Formula, Space group, System, Method, Remark, Result
Cu3N, "Pm-3m, #221", "Cd(Cu), 1 in 24", r2SCAN meta-GGA, -, a 3.792 Å; average nearest-neighbor distance at the 2-coordinate dopant site 2.640 Å; relative change in volume per atom 0.189 %
Sr2TiPbO6, "P2_1/c, #14", "N(O) (site 2 of 3), 1 in 24", r2SCAN meta-GGA, -, a 5.729 Å; lattice parameter b 5.741 Å; unit-cell edge length c 9.925 Å; average nearest-neighbor distance at the 2-coordinate dopant site 2.094 Å; relative change in volume per atom 0.653 %
Sr2SnO4, "P4_2/ncm, #138", "Cu(Sn), 1 in 4", HSE06 hybrid DFT, -, a 5.649 Å; unit-cell edge length c 12.57 Å; average nearest-neighbor distance at the 6-coordinate dopant site 1.934 Å; relative change in volume per atom -3.403 %
Ag6TeO8, R-3, -, r2SCAN meta-GGA, -, a 8.812 Å; unit-cell edge length c 9.093 Å
Ga2Al5As2Sb5, "R3m, #160", -, r2SCAN meta-GGA, -, a 4.262 Å; unit-cell edge length c 73.09 Å
WO3, "P4/nmm, #129", "Ti(W), 25% Ti", r2SCAN meta-GGA, -, a 5.347 Å; unit-cell edge length c 3.895 Å; average nearest-neighbor distance at the 5-coordinate dopant site 1.911 Å; relative change in volume per atom -0.144 %
Nb3Ni5Sb5, P1, -, r2SCAN meta-GGA, -, a 5.945 Å; lattice parameter b 7.165 Å; unit-cell edge length c 7.206 Å
Ba2Bi, I4/mmm, "As substituting for Bi, 1 in 10", r2SCAN meta-GGA, -, a 5.296 Å; unit-cell edge length c 19.14 Å; average nearest-neighbor distance at the 9-coordinate dopant site 3.647 Å; relative change in volume per atom -1.618 %
Rh12CoNi3, P4/mmm, "Ir substituting for Rh (site 1 of 5), 4.17% Ir", r2SCAN meta-GGA, -, a 3.754 Å; unit-cell edge length c 14.96 Å; average nearest-neighbor distance at the 12-coordinate dopant site 2.649 Å; relative change in volume per atom 0.201 %
Co5PtNi2, "Cm, #8", -, r2SCAN meta-GGA, -, "a 16.51 Å; lattice parameter b 2.569 Å; unit-cell edge length c 4.313 Å; density ρ 11.05 g/cm^3; mean nearest-neighbour distance 2.465 Å; ∠(a, c) of the conventional cell 93.46 degrees"
ZnSiO3, "Ibam, #72", -, GGA-PBEsol, -, a 9.353 Å; lattice parameter b 10.91 Å; unit-cell edge length c 5.488 Å
Fe2PtPd, "P2/m, #10", "Ni(Pt), 1 in 8", GGA-PBEsol, -, a 5.338 Å; lattice parameter b 2.665 Å; unit-cell edge length c 7.862 Å; average nearest-neighbor distance at the 12-coordinate dopant site 2.602 Å; relative change in volume per atom -1.151 %
Al, I4/mmm, "Sb substituting for Al, 1 in 36", r2SCAN meta-GGA, -, a 2.846 Å; unit-cell edge length c 4.012 Å; average nearest-neighbor distance at the 12-coordinate dopant site 2.930 Å; relative change in volume per atom 2.097 %
Zr2Ti4CrN7, "I4/mmm, #139", "substitutional vanadium impurity at the titanium site (site 2 of 2), 12.5% V", GGA-PBEsol, not the ground state, a 3.058 Å; unit-cell edge length c 29.96 Å; average nearest-neighbor distance at the 6-coordinate dopant site 2.156 Å; relative change in volume per atom -0.503 %
MoP2, Cmc21, "Al substituting for Mo, 1 in 12", r2SCAN meta-GGA, -, a 3.183 Å; lattice parameter b 11.22 Å; unit-cell edge length c 5.000 Å; average nearest-neighbor distance at the 7-coordinate dopant site 2.559 Å; relative change in volume per atom 0.846 %
Zr2AlSi2, Immm, -, r2SCAN meta-GGA, -, a 3.872 Å; lattice parameter b 5.600 Å; unit-cell edge length c 7.917 Å; density ρ 5.138 g/cm^3; mean nearest-neighbour distance 2.580 Å; closest atom–atom distance 2.382 Å
Sr2Rh5Ge4, "Fmmm, #69", -, r2SCAN meta-GGA, -, a 5.783 Å; lattice parameter b 10.11 Å; unit-cell edge length c 14.22 Å
Cd2HgS2Te, "I-4m2, #119", -, r2SCAN meta-GGA, -, a 4.355 Å; unit-cell edge length c 18.11 Å
Ta5In, "C2/m, #12", "substitutional vanadium impurity at the tantalum site (site 1 of 3), 1 in 20", r2SCAN meta-GGA, -, a 4.673 Å; lattice parameter b 13.73 Å; unit-cell edge length c 3.417 Å; average nearest-neighbor distance at the 8-coordinate dopant site 2.800 Å; relative change in volume per atom -1.057 %
Ti6In2N, "P4/mmm, #123", "Pb(In), 1 in 8", r2SCAN meta-GGA, -, a 4.171 Å; unit-cell edge length c 8.349 Å; average nearest-neighbor distance at the 12-coordinate dopant site 2.971 Å; relative change in volume per atom 0.314 %
Ru7Ge2Si5, "P4/mmm, #123", "Ga(Si) (site 2 of 3), 10% Ga", r2SCAN meta-GGA, -, a 2.941 Å; unit-cell edge length c 20.69 Å; average nearest-neighbor distance at the 8-coordinate dopant site 2.569 Å; relative change in volume per atom 0.367 %
theta-Al2Cu, I4/mcm, "Cd substituting for Cu, 25% Cd", r2SCAN meta-GGA, -, a 6.142 Å; unit-cell edge length c 4.958 Å; average nearest-neighbor distance at the 10-coordinate dopant site 2.699 Å; relative change in volume per atom 8.254 %
Cu3NiTe4, "P-43m, #215", "Bi(Te), 1 in 16", r2SCAN meta-GGA, -, a 5.770 Å; average nearest-neighbor distance at the 4-coordinate dopant site 2.636 Å; relative change in volume per atom -0.134 %
Ti3SiC, Pnma, -, r2SCAN meta-GGA, -, a 7.218 Å; lattice parameter b 3.150 Å; unit-cell edge length c 11.82 Å; density ρ 4.541 g/cm^3; mean nearest-neighbour distance 2.200 Å; closest atom–atom distance 2.078 Å
LaYAgAl, "P4mm, #99", "Pb(Al), 1 in 8", r2SCAN meta-GGA, -, a 3.640 Å; unit-cell edge length c 7.814 Å; average nearest-neighbor distance at the 13-coordinate dopant site 3.434 Å; relative change in volume per atom 1.117 %
Ti3Pt, "Pm-3n, #223", "Cd(Ti), 4.17% Cd", r2SCAN meta-GGA, -, a 5.033 Å; average nearest-neighbor distance at the 14-coordinate dopant site 2.959 Å; relative change in volume per atom 0.647 %
SnSi5, "Cmc2_1, #36", -, r2SCAN meta-GGA, -, a 3.948 Å; lattice parameter b 11.20 Å; unit-cell edge length c 12.87 Å
ScV2B6, "P6/mmm, #191", "Mn(V), 1 in 12", r2SCAN meta-GGA, doubtful, a 5.233 Å
CuAl2O4, I41/amd, "Mg substituting for Cu, 1 in 4", GGA-PBEsol, -, a 5.723 Å; unit-cell edge length c 8.074 Å; average nearest-neighbor distance at the 4-coordinate dopant site 1.946 Å; relative change in volume per atom 0.294 %
In5Al3P2As6, Cm, "C substituting for P (next to 2 Al and 2 In), 1 in 4", r2SCAN meta-GGA, -, a 27.29 Å; lattice parameter b 4.064 Å; unit-cell edge length c 7.170 Å; average nearest-neighbor distance at the 4-coordinate dopant site 2.150 Å; relative change in volume per atom -3.066 %
Sc5Al3N8, "P2/m, #10", -, r2SCAN meta-GGA, -, a 6.127 Å; lattice parameter b 3.075 Å; unit-cell edge length c 8.707 Å
NbCoCuIn, F-43m, "Ru substituting for Co, 1 in 8", r2SCAN meta-GGA, -, a 6.187 Å; average nearest-neighbor distance at the 8-coordinate dopant site 2.733 Å; relative change in volume per atom 1.055 %